First-principles data

Task: estimate the HSE06 result for a Ge dangling bond (backed by two Si and one Ge) with added H near the interface of SiO2 on relaxed Si0.5Ge0.5(001) (0.5 angstroms inside the Si₀.₅Ge₀.₅ from interface 2) (remark: one site in one model; a lower structure may be missing; this method missed its lab check).
Answer: binding energy (positive if bound) relative to a free H atom (charge 0 before and after) 3.29 eV, binding energy (positive if bound) relative to a free H atom (Fermi level at the VBM of Si0.5Ge0.5) 3.29 eV, binding energy (positive if bound) relative to a free H atom (Fermi level at mid-gap of Si0.5Ge0.5) 2.97 eV and binding energy (positive if bound) relative to a free H atom (Fermi level at the CBM of Si0.5Ge0.5) 2.50 eV

Task: estimate the r²SCAN+rVV10 result for polar orthorhombic (Pca21) ZrO2 (clamped to the polar phase's (001) plane at 0% biaxial strain, in its own lowest orientation) (remark: not checked against measurements).
Answer: shortest edge of the pseudocubic cell 5.061 Å, middle edge of the pseudocubic cell 5.083 Å and longest edge of the pseudocubic cell 5.271 Å

Task: estimate the ωB97M-V//ωB97X-D3(BJ) result for gaseous RuCp (name: (cyclopentadienyl)ruthenium).
Answer: ground-state spin multiplicity 2

Q: What does r²SCAN give for interstitial Mo in monoclinic HfO2 in P21/c (net spin 0 μB at charge 0 and 1 μB at charge -1, in a metastable form at charge 0) (remark: a lower electronic state was found; the host also self-traps holes; such values missed their lab check)?
A: The emission width at 0 K (hole capture at charge -1) is 0.39 eV.

Q: What does r²SCAN+rVV10 give for a shorted capacitor of polar (Pca21) HfO2 (001) between O-ended RuO2(100) electrodes (8 cation planes thick, rutile RuO2 strained to fit the film, abrupt single-domain model, polarization counted from cubic fluorite, planes counted from the interface that the polarization points away from) (remark: not checked against measurements; an electrode reconstructed)?
A: The mean cation Bader charge in cation plane 7 is 2.65 e and the mean cation Bader charge in cation plane 8 is 2.61 e.

Task: estimate the ωB97M-V/SMD//B3LYP-D4 result for the aqueous cleavage of the Ge-H bond of Ge(GeH3)3-H (a cluster model of germanium) by F⁻ (3 further explicit waters, etchant at 1 mol/L, direct path with no adduct) (remark: this method missed its lab check; ωB97M-V's barriers for Ge and SiGe are far above those from measured etch rates).
Answer: gas-phase electronic part of the Gibbs energy barrier at 25 °C 65.1 kJ/mol, continuum solvation part of the Gibbs energy barrier at 25 °C 59.2 kJ/mol, zero-point part of the Gibbs energy barrier at 25 °C -3.3 kJ/mol, thermal enthalpy part of the Gibbs energy barrier at 25 °C -0.7 kJ/mol and entropic (-TΔS) part of the Gibbs energy barrier at 25 °C 57.9 kJ/mol

Task: estimate the r²SCAN result for an O atom (bonded to 2 In and 2 Zn; 3.91 Å from the defect) at an O vacancy holding two H (charge 0; as two H on metals; the missing O was bonded to 1 In, 1 Ga and 2 Zn; nearest metals In at 1.9 Å, Zn at 2.4 Å, Zn at 2.4 Å, Ga at 2.7 Å and Zn at 3.4 Å) in a-In–Ga–Zn–O with cation ratio In:Ga:Zn = 1:1:2 (remark: not checked against measurements; a learned potential made the glass; includes a lasting rearrangement of the glass; with the core hole its sign may differ).
Answer: initial-state O 1s binding-energy shift (relative to its element's mean in the defect-free film) 0.10 eV and initial-state O 1s binding-energy shift (relative to the same atom without the defect) 0.06 eV

Q: What does B3LYP-D4/C-PCM give for aqueous-phase Si–N bond rupture by H₃PO₄ at a corner SiF-NH linkage (silicon nitride modelled as a Si₄(NH)₆ cage with H on its other corners) (3 extra explicit H2O, [etchant] = 1 M, associative pathway) (remark: this method missed its lab check; ωB97M-V's Si-N barriers are far below those from measured etch rates)?
A: The Gibbs energy rise at 25 °C (between the two points that set ωB97M-V's barrier) is 7.8 kJ/mol.

Q: What does optB88-vdW//r²SCAN+rVV10 give for the reaction O-H* + Ru(EtCp)(NC4H4) → O-Ru(NC4H4)* + EtCpH (Ru(EtCp)(NC4H4) = (ethylcyclopentadienyl)(pyrrolyl)ruthenium) on Cu₂O(100) surface bearing 5.6 bridging OH groups per nm², representing the native oxide of copper (lateral cell area: 1.43 nm²) (remark: r2SCAN+rVV10 missed its lab check on barriers; a lower path may exist)?
A: The activation barrier (from the adsorbed state) is 2.03 eV and the transition-state energy (relative to the separated reactants) is 0.81 eV.

Task: estimate the HSE06 result for P21/c HfO₂ with 3.12% of the cations replaced by Ba, charge-balanced by O vacancies at 1.56% site concentration (fully relaxed, single Hf₃₁BaO₆₃ SQS) (remark: not checked against measurements).
Answer: mean optical permittivity 4.25

Q: What does r²SCAN on HSE06 geometries give for a gallium antisite on the nitrogen site in wurtzite GaN in P6₃mc (charge +2, spin 1, about C3v symmetry, nucleus: Ga with 3 N at 1.90 to 1.92 Å and 1 Ga at 2.37 Å, 2.37 Å from the atom with the most spin, mean of 3 alike) (remark: the isotropic part lacks core polarization; in a test radical the isotropic part was over 25% off the all-electron value)?
A: The isotropic ⁶⁹Ga hyperfine coupling a is 106 MHz and the axial ⁶⁹Ga hyperfine coupling b (A∥ = a + 2b) is 32.1 MHz.

Task: estimate the rev-vdW-DF2//r²SCAN+rVV10 result for AlMe3 adsorbed on amorphous SiO2 with 4.1 Si-CH3 per nm² (molecular adsorption, coverage 0.69 nm⁻²) (remark: not checked against measurements; one small patch, and a learned potential made the glass; at best metastable, as a reacted form is lower in r2SCAN+rVV10).
Answer: adsorption energy (against half a free Al2Me6 molecule) -0.26 eV

Q: What does r²SCAN+rVV10//rev-vdW-DF2 give for the reaction Rh(acac)(cod)* → Rh(cyclo[CH2CH2CHCHCH2CHCHCH])(acac)* + H* on Rh(111) precovered with 3.8 NH per nm² (1.57 nm² cell, acac: acetylacetonate, cod: 1,5-cyclooctadiene) (remark: the same calculation in rev-vdW-DF2 missed its lab check on clean surfaces' barriers; the slab's lower magnetic state isn't used)?
A: The activation barrier from the adsorbed reactant is 0.84 eV and the energy of the transition state less that on the clean surface, both relative to the gas is 0.91 eV.

Q: What does DD-RSH-CAM give for Re on Mg's site in MgO in Fm-3m?
A: The lowest stable charge is -1 e.

Q: What does r²SCAN on r²SCAN+rVV10 geometries give for a surface F atom (bonded to 3 In; 1.2 Å below the surface's top heavy atom; one of 4 alike) of fluorinated bixbyite In2O3(111), with 10.1 F per nm² (remark: one of several forms of this termination)?
A: The Bader charge of F (ground state) is -0.76 e, the Bader charge of F (with the core hole, counting its charge) is -0.04 e and the range of the initial-state F 1s shifts over the like atoms (highest less lowest) is 0.21 eV.

Task: estimate the r²SCAN result for an O atom (neighbours Ga at 1.81 Å (which has 3 O), Zn at 1.96 Å (4 O), In at 2.19 Å (6 O); 3.05 Å from the defect) at an O vacancy (charge +1; the missing O was bonded to 2 Ga and 1 Zn; nearest metals Ga at 1.8 Å, Zn at 2.0 Å, Ga at 2.6 Å, Ga at 3.0 Å and Zn at 3.5 Å) in amorphous InGaZnO4 (cooled at 3 K/ps) (remark: a learned potential made the glass; this form is never the stable one in HSE06).
Answer: net s spin on the atom (in its PAW sphere) 0.006 electrons and net p spin on the atom (in its PAW sphere) 0.067 electrons

Task: estimate the RPBE ΔSCF on r²SCAN+rVV10 geometries result for a Zr atom (bonded to 4 Cl, and to Ni of the surface) of intact adsorbed ZrCl4 on bare NiAl(110) (coverage 1.08 per nm²) (remark: its lab check passed, but had no case like this; its calibration, in a metal, may not carry over; less sure for a transition metal in a compound).
Answer: core-level Zr 3d5/2 binding energy (from the Fermi level, calibrated to one measured line) 180.47 eV

Task: estimate the transition-state theory on r²SCAN+rVV10 result for methoxo(methyl)bis(methylcyclopentadienyl)hafnium adsorbed on amorphous Al2O3 with 7.2 OH per nm² (2.22 nm² cell, gas at 10 Pa) (remark: not checked against measurements; includes a rearrangement of the surface; one patch of a glass that a learned potential made; the slab has a lower form).
Answer: log10 of the equilibrium fractional coverage by the intact molecule, ignoring reactions (250 °C) -6.0

Task: estimate the ωB97X-D3(BJ) result for gaseous AlCpH2⁻ (doublet, rearranged, anion of: (cyclopentadienyl)dihydridoaluminium) (remark: the ion is at best metastable).
Answer: Hirshfeld charge on the Al atom -0.01 e and Hirshfeld spin population on the Al atom 0.77

Task: estimate the HSE06 ΔSCF on r²SCAN geometries result for substitutional nitrogen on the arsenic site complexed with substitutional oxygen on the arsenic site in ZB GaAs (charge +1, atom: O with 3 Ga at 2.01 to 2.02 Å, part of the defect) (remark: such values missed their lab check; one k-point can split like atoms by about 0.3 eV).
Answer: core-level O 1s binding-energy shift (relative to O on As's site at charge +1) -0.04 eV

Task: estimate the transition-state theory on rev-vdW-DF2//r²SCAN+rVV10 result for the reaction Hf(NMe2)4 → C8H23HfN4* + H* (by C-H scission; Hf(NMe2)4 = tetrakis(dimethylamido)hafnium) at a full inhibitor layer of 3-hexyne (bound by hexyne → C6H9* + ½ H2; 3.3 per nm²), less one molecule per cell, on bare molybdenum(110) (surface cell area 1.54 nm², p = 10 Pa) (remark: not checked against measurements; assumes that the H is carried off; with estimated vibrations).
Answer: log10 of the net rate per site in s⁻¹, ignoring competing reactions (150 °C) -4.5, log10 of the net rate per site in s⁻¹, ignoring competing reactions (250 °C) -4.9 and log10 of the net rate per site in s⁻¹, ignoring competing reactions (350 °C) -5.1

Q: What does RPBE on r²SCAN+rVV10 geometries give for a shorted parallel-plate capacitor made of (0001)-oriented WZ Al₀.₆₇Sc₀.₃₃N and (111)-oriented, carbon-terminated TiC electrodes (8-cation-layer film, minority cations ordered in zigzag chains, rocksalt TiC electrodes strained to the film lattice, monodomain) (remark: the same calculation in HSE06 missed its lab check; the electrode is strained by up to 7.1%; an electrode reconstructed; an interface reacted; a band edge is near the Fermi level in r2SCAN+rVV10, so carriers may spill into the film)?
A: The electron barrier (interface that the polarization points away from) is 2.61 eV, the electron barrier (interface that the polarization points toward) is 1.21 eV, the hole barrier (interface that the polarization points away from) is -0.06 eV and the hole barrier (interface that the polarization points toward) is 1.35 eV.

Task: estimate the TASK on r²SCAN geometries result for heavily doped SiGe (F-43m) with 3.12% substitution of Si by B ([B] = 7.3×10²⁰ cm⁻³) (ordered alloy supercell, periodic charge-neutral doping, pristine r2SCAN lattice constants, SOC not included) (remark: not checked against measurements).
Answer: Fermi level below the valence band edge (undoped host with as many holes in rigid bands) 0.329 eV and density of states at the Fermi level (undoped host with as many holes in rigid bands) 3.6e+21 per eV per cm³

Q: What does rev-vdW-DF2 give for the reaction Ru(C2H5)Cp(CO)* → Ru(C2H5)(Cp)* + CO* on Ru(10-11) (remark: the barrier may be far too high, as the path may not begin at the reactant's lowest pose; the path may not begin at the reactant's pose)?
A: The Ru-C distance in the transition state (breaking bond) is 2.44 Å, the magnitude of the transition state's imaginary frequency (rigid slab) is 147 cm-1, the net Bader charge on the adsorbate in the transition state is -0.26 e and the zero-point correction to the forward barrier is 0.02 eV.

Task: estimate the HISS result for H interstitial near the amorphous HfO₂/amorphous InGaZn₄O₇ interface (4.7 Å deep in the amorphous HfO₂ measured from interface #1, number of bonds: 1 to O for charge +1 e, 3 to Hf for charge -1 e) (remark: one site in one model; the same calculation in HSE06 missed its lab check).
Answer: effective correlation energy U (charge 0) -5.84 eV

Q: What does r²SCAN+rVV10 give for a 5-layer stack of GaS in AbbA BccB AbbA BccB AbbA stacking (sites lettered from the bottom, anions in capitals)?
A: The spacing between the facing atomic planes of layers 1 and 2 (from the bottom) is 3.190 Å, the spacing between the facing atomic planes of layers 2 and 3 (from the bottom) is 3.179 Å, the spacing between the facing atomic planes of layers 3 and 4 (from the bottom) is 3.179 Å and the spacing between the facing atomic planes of layers 4 and 5 (from the bottom) is 3.190 Å.

Task: estimate the rev-vdW-DF2 with spin-orbit coupling result for antiparallel bilayer ZrSe₂ with AbC AcB stacking (stacking written from the bottom layer up, anion sites capitalized) (remark: not checked against measurements).
Answer: mean electrostatic potential at the upper layer's atoms minus the lower's 75.7 mV

Task: estimate the transition-state theory on rev-vdW-DF2//r²SCAN+rVV10 (no better than guessing on published processes) result for the initial uptake of tricarbonyl(1,3-cyclohexadiene)ruthenium after the inhibitor pyridine (100 Pa; a layer with a one-molecule gap in each cell wherever it stays) on clean TiN(100) slab versus an a-Si₃N₄ slab with mixed termination (4.3 NH₂ + 4.3 NH per nm²) (10 Pa precursor partial pressure) (remark: this method missed its lab check on sticking probabilities; first steps on ideal surfaces, not a film's selectivity; one patch of a glass that a learned potential made; the slab has a lower form; this approach missed its lab check on selectivity; uptake on TiN(100) may be too low).
Answer: log10 of the uptake rate on TiN(100) over that on Si3N4 (150 °C) -7.3

Q: What does harmonic transition-state theory on r²SCAN+rVV10//rev-vdW-DF2 give for the reaction cyclo[CH(SiCl)CHCHCHCH]* → cyclo[CH(Si)CHCHCHCH]* + Cl* on Ni/Si-terminated NiSi(010) (axes b < a < c) (remark: the same calculation in rev-vdW-DF2 missed its lab check on barriers)?
A: The log10 of the forward rate constant in s⁻¹ (200 °C) is 7.7, the log10 of the forward rate constant in s⁻¹ (300 °C) is 8.6 and the log10 of the forward rate constant in s⁻¹ (400 °C) is 9.2.

Q: What does HSE06 give for a hydrogen interstitial complexed with a hydrogen interstitial in sphalerite (ZnS) (lowest-energy configuration for each charge state) (remark: not checked against measurements)?
A: The relaxation volume (charge 0) is 6.7 Å³, the slope of the formation energy with tensile biaxial strain in the (001) plane (charge 0, minimum over orientations) is -34 meV/%, the slope of the formation energy with tensile biaxial strain in the (001) plane (charge 0, maximum over orientations) is -21 meV/%, the slope of the formation energy with tensile strain under uniaxial stress along [110] (charge 0, minimum over orientations) is -17 meV/% and the slope of the formation energy with tensile strain under uniaxial stress along [110] (charge 0, maximum over orientations) is -11 meV/%.

Task: estimate the optB88-vdW//r²SCAN+rVV10 result for the reaction AlCl3 → AlCl2* + Cl* on bare copper(111) (lateral cell area: 0.88 nm²) (remark: r2SCAN+rVV10 missed its lab check on barriers).
Answer: activation barrier (from the adsorbed state) 0.24 eV and transition-state energy (relative to the separated reactants) -1.03 eV

Q: What does RPBE give for W at the Σ11 (113)[11̄0] symmetric tilt grain boundary of fcc Ir (solute concentration at the boundary of 1 atom/0.86 nm²) (remark: only its sign in r2SCAN was checked against measurements)?
A: The Rice-Wang change in the work of separation per solute atom (negative if embrittling) (solute at its most stable site on either fracture surface) is 0.03 eV.